First-principles data

Q: What does r2SCAN on HSE06 geometries give for W on Hf's site next to interstitial O in monoclinic HfO2 (space group P21/c) (charge +1, spin 1/2, about C1 symmetry, nucleus: O with 2 O at 2.03 to 2.25 Å and 3 Hf at 2.11 to 2.36 Å, part of the defect and with the most spin) (remark: this charge is never the stable one; in a test radical the isotropic part was over 25% off the all-electron value)?
A: The isotropic ¹⁷O hyperfine constant A_iso is -89.4 MHz and the ¹⁷O dipolar hyperfine coupling T (A∥ = a_iso + 2T) is -91.4 MHz.

Q: What does r2SCAN on HSE06 geometries give for an interstitial Ni atom (Niᵢ) in α-alumina (charge +3, spin 1/2, about Ci symmetry, nucleus: O with 4 Al at 1.89 to 2.09 Å and 1 Ni at 1.98 Å, 1.98 Å from the atom with the most spin, mean of 2 alike) (remark: in a test radical the isotropic part was over 25% off the all-electron value)?
A: The isotropic ¹⁷O hyperfine constant A_iso is -54.5 MHz and the ¹⁷O dipolar hyperfine coupling T (A∥ = a_iso + 2T) is -21.4 MHz.